First-principles data

HfZr2SiC4 (P3m1), +1.5% biaxial strain in the (11-20) plane, other dimensions held by r2SCAN meta-GGA (remark: without LO-TO splitting) -> ω_max(Γ) 737 1/cm